Computed values

| Crystal | Case | Functional | Remark | Result |
|---|---|---|---|---|
| clean Cu(111) | ordered monolayer of the thiol C6H5F9S (R-SH → RS* + ½ H2, R = 1H,1H,2H,2H-perfluorohexyl), 2.6 molecules/nm², 1 per cell | BEEF-vdW on rev-vdW-DF2 geometries | not checked against measurements; without the metal adatoms that real thiolates bind | reaction energy per molecule (from the uncoated surface and the gas, negative if favourable) -1.15 eV |
| gas-phase reaction CrO2(OtBu)2 → CrO2(OH)(OtBu) + Me2C=CH2 | - | r2SCAN-D4//PBE0-D3(BJ) | not checked against measurements | reaction enthalpy at 298 K 86.7 kJ/mol |